First-principles data

dissociative electron attachment to gas-phase NbO2Br yielding NbOBr⁻ + O by r2SCAN-D4//ωB97X-D3(BJ) (remark: not checked against measurements) => thermochemical onset at 0 K 5.12 eV
wurtzite-type AlN with calcium substituted on 8.33% and vanadium on 4.17% of the cation sites, stress-free, one quasi-random Al42Ca4V2N48 cell by DFT (PBEsol) => ε⊥^S (static, E ⊥ c) 9.42, static dielectric tensor component ε33 at fixed strain 11.40
gaseous Ge(OH)4, name: tetrahydroxygermane by ωB97X-D3(BJ) => Hirshfeld charge on Ge 0.64 e, q_Hirshfeld per OH ligand -0.16 e
the aqueous cleavage of the Si-O bond of SiF3-OSi(OH)3 (a cluster model of SiO2) by NH2O⁻, 3 further explicit waters, etchant at 1 mol/L, associative path by LC-ωPBE-D3(BJ)/SMD//B3LYP-D4 (remark: this method missed its lab check; the change with temperature is unreliable) => log10(k_Eyring/s⁻¹) per bond at 80 °C with 1 mol/L etchant 4.6
amorphous HfO2 with 6.7 OH per nm², reaction toluidine → toluidine* (which only swaps a proton with the surface; toluidine = p-toluidine), 1.19 nm² cell, gas at 10 Pa by transition-state theory on ωB97M-V//r2SCAN+rVV10 (remark: r2SCAN+rVV10 missed its lab check on sticking probabilities; one patch of a glass that a learned potential made; the step only swaps a proton, and leaves the molecule whole) => activation energy for reaction out of the adsorbed state from the Arrhenius equation at 250 °C 1.23 eV, log10 k_fwd (k_fwd in s⁻¹, adsorbed reactant) at 250 °C 1.3, log10 of the forward rate per site in s⁻¹ at 250 °C, ignoring the reverse reaction 1.1
InGaZnO4 in P2/m, N on O's site next to a vacancy of In, Ga and Zn ordered in rows, charge +2, on the In site with 6 O at 2.15 to 2.21 Å and the O site with 1 Ga at 1.94 Å and 3 In at 2.21 to 2.23 Å, atom: O with 1 N at 1.27 Å and 2 In at 2.38 to 2.45 Å, 1.3 Å from the defect by HSE06 ΔSCF on r2SCAN geometries (remark: such values missed their lab check) => O 1s XPS chemical shift vs. the equivalent site in the defect-free crystal 3.88 eV, ΔEB(O 1s) relative to the perfect-crystal O site average 3.64 eV
*CHCHCHCHCHO + *O → *CHCHCCHCHO + *OH on Cu(111) by harmonic transition-state theory on r2SCAN+rVV10//rev-vdW-DF2 (remark: the same calculation in rev-vdW-DF2 missed its lab check on barriers) => log10 of the forward rate constant in s⁻¹ at 200 °C, per site at unit coverages 4.9, log10 of the forward rate constant in s⁻¹ at 300 °C, per site at unit coverages 6.3, log10 of the forward rate constant in s⁻¹ at 400 °C, per site at unit coverages 7.4, log10 kb (s⁻¹ per site, unit coverages) at 300 °C 4.4
yttrium and niobium co-doped ZrO2, monoclinic P21/c polymorph, 12.5% and 12.5% of cation sites respectively, stress-free, one quasi-random Zr24Y4Nb4O64 cell by r2SCAN meta-GGA (remark: not checked against measurements) => energy above the polar orthorhombic phase (Pca2_1) -30.5 meV per formula unit
Nb-substituted SrTiO3 perovskite (2 Nb replacing Ti, 1 Sr vacancy, 4-f.u. cell), lowest arrangement found, stress-free, space group C2 by HSE06 on r2SCAN+rVV10 geometries (remark: not checked against measurements) => theoretical bandgap 3.48 eV
aniline adsorbed on Si(100)-(2×1), with one F on each dimer atom, coverage 0.85 per nm², intact by r2SCAN+rVV10 => total Bader charge summed over the adsorbate atoms, net of nuclear charge 0.08 e, change in vacuum level on adsorption -0.39 eV
second intermediate in the aqueous cleavage of the Ge-O bond of Ge(OH)3-OSi(OH)3 (a cluster model of SiGe's oxide) by water, 3 further explicit waters, in pure water, associative path; at this point: adduct by ωB97M-V/SMD//B3LYP-D4 => Wiberg bond index of the Ge–O bond to the leaving group 0.55, IAO-derived charge of the germanium center 1.72 e, IAO atomic charge on the departing O atom -1.02 e
the transition state of the gas-phase ligand exchange RhF6 + Al(CH3)3 → Rh(CH3)F5 + Al(CH3)2F, quartet path, step 2 of 2 by ωB97X-D3(BJ) => rhodium–fluorine distance for the bond that the reaction cleaves 2.28 Å, rhodium-fluorine bond order from Mayer analysis for the bond that the reaction breaks 0.28, aluminum–carbon distance for the bond that the reaction cleaves 4.23 Å, aluminum-carbon bond order from Mayer analysis for the bond that the reaction breaks 0.00, d(Rh–C) for the bond formed by the reaction 2.94 Å, MBO of the Rh–C bond that forms in the reaction 0.36
complexation equilibrium [Ni(H2O)6]²⁺ + C3H3N2⁻ ⇌ [Ni(C3H4N2)(OH)(H2O)4]⁺ + H2O in water, ligand, in any protonation state: pyrazole by PBE0-D3(BJ)/SMD//B3LYP-D4 with no outer waters (remark: the same calculation in ωB97M-V/SMD missed its lab check; the method's mean absolute error on like measurements is 8.8 log units) => log₁₀ K_bind (25 °C) 14.3
SiClI3 adsorbed on Ru/Si-terminated CsCl-type RuSi(110) by rev-vdW-DF2 (remark: some starts fell apart, so it may be short-lived) => ΔE_ZPE upon adsorption 0.01 eV, q_Bader(ads) 0.04 e, work function change upon adsorption at one adsorbate per 0.97 nm² -0.62 eV, harmonic ν_max of the adsorbate 521 cm^-1
α-quartz SiO2(0001) surface with a geminal silanol density of 9.7 nm⁻², ordered monolayer of the silanetriol C10H7F17O3Si (O-H* + R-Si(OH)3 → O-Si(OH)2R* + H2O, R = 1H,1H,2H,2H-perfluorodecyl), 2.44 molecules per nm², 1 per cell by BEEF-vdW on rev-vdW-DF2 geometries (remark: not checked against measurements; the silanes aren't cross-linked) => average reaction energy per adsorbate (uncoated surface and gas as reference, negative = favourable) -0.94 eV
aminosilane (CH3)3Si-N(CH3)2 on an otherwise adsorbate-free W(110) facet, coverage 0.88 per nm², intact by RPA@PBEsol//r2SCAN+rVV10 (remark: not checked against measurements) => E_slab+ads − E_slab − E_ads,free -0.94 eV
bare (0001) face of ruthenium, tetrakis(tert-butoxo)hafnium adsorbed on a full inhibitor layer of pyridine (bound by pyridine → pyridine*; 2.5 per nm²), 1.57 nm² cell by transition-state theory on r2SCAN+rVV10 (remark: not checked against measurements; with estimated vibrations) => Ea(molecular desorption, 250 °C) in the Arrhenius rate law 1.12 eV, log10 of the desorption prefactor of the molecularly adsorbed species in s⁻¹ at 250 °C 20.8, log10 of the molecular desorption rate constant in s⁻¹ at 150 °C 7.5, log10 of the molecular desorption rate constant in s⁻¹ at 250 °C 10.1, log10 of the molecular desorption rate constant in s⁻¹ at 350 °C 11.8
hydrogen interstitial defect in amorphous In-Ga-Zn oxide of metal composition In:Ga:Zn = 1:3:2 by r2SCAN meta-GGA (remark: a learned potential made the glass; not checked against measurements; in r2SCAN it would probably ionise first at some sites) => standard deviation over sites of the lowest single-hop migration barrier for H moving between metal atoms, charge state -1 0.33 eV
t-Hf0.5Zr0.5O2 (112) slab in vacuum (P42/nmc, 3 cation layers), indexed on a 3.6 × 3.6 × 5.2 Å cell, Hf and Zr in alternate planes, bare, held to its symmetry by r2SCAN on r2SCAN+rVV10 geometries (remark: not checked against measurements) => energy of the parent bulk crystal relative to the bulk monoclinic (P21/c) phase 114.1 meV per cation
amorphous Si3N4 substrate covered with NH2 at 4.3 per nm² and NH at 4.3 per nm², etch step (*N)3Si(NH2) + HF(g) + H2O(g) → (*N)3SiF + H2O(g) + NH3(g) (HF replacing NH2, with H2O as the proton's relay), at the Si that starts bonded to N at 1.72, N at 1.75, N at 1.77 and N at 1.77 Å, whose 1.72 Å bond breaks, 1.16 nm² cell by RPBE//r2SCAN+rVV10 (remark: r2SCAN+rVV10 missed its lab check on barriers; a barrierless path may exist; a higher saddle may lie on the way; its edge-sharing tetrahedra may be unusually reactive; one patch of a glass that a learned potential made; one site of one small amorphous model; the saddle covers only a later part of the step; the saddle covers only part of the step; the surface is metastable, as it has a lower form) => reverse barrier from the adsorbed products 1.64 eV
amorphous 1:1:2 indium-gallium-zinc oxide, O atom (bonded to 1 Ga and 3 Zn; 3.88 Å from the defect) at an O vacancy (charge 0; the missing O was bonded to 1 Ga and 3 Zn; nearest metals Ga at 1.4 Å, Zn at 1.7 Å, Zn at 2.0 Å, Zn at 2.2 Å and In at 2.9 Å) by LAK on r2SCAN geometries (remark: such values missed their lab check; a learned potential made the glass) => ¹⁷O quadrupolar coupling constant C_Q -2.51 MHz
amorphous oxide of In and Ga in the atomic ratio 1:5, Ga atom (bonded to 4 O; 3.71 Å from the defect) at interstitial H (charge -1; as a hydroxyl; nearest metals Ga at 2.4 Å, Ga at 2.4 Å, In at 2.5 Å, In at 2.6 Å and Ga at 3.0 Å) by LAK on r2SCAN geometries (remark: such values missed their lab check; a learned potential made the glass; metals trap two of the electrons, and in HSE06 such forms are almost never as stable as charge +1) => C_Q (e²qQ/h) of ⁷¹Ga 14.6 MHz
tetragonal (P42/nmc) HfO2 with Sr on 3.12% of the cation sites and compensating vacancies on 1.56% of the O sites, clamped to the polar phase's (001) plane at -2% biaxial strain, in its own lowest orientation, one quasi-random Hf31SrO63 cell by DFT-LDA (remark: not checked against measurements; the tetragonal cell is distorted, and is tetragonal only on average) => pseudocubic lattice parameter, shortest axis 4.882 Å, bpc (apc ≤ bpc ≤ cpc) 5.089 Å, longest pseudocubic axis 5.095 Å
amorphous oxide of In and Zn in the atomic ratio 1:3, Zn atom (bonded to 4 O; 3.72 Å from the defect) at an O vacancy holding one H (charge +1; as H on metal; the missing O was bonded to 2 In and 2 Zn; nearest metals Zn at 1.8 Å, In at 2.2 Å, In at 2.4 Å, Zn at 2.6 Å and Zn at 3.0 Å) by HSE06 on r2SCAN geometries (remark: such values missed their lab check; a learned potential made the glass) => electric quadrupole interaction constant C_Q(⁶⁷Zn) -27.0 MHz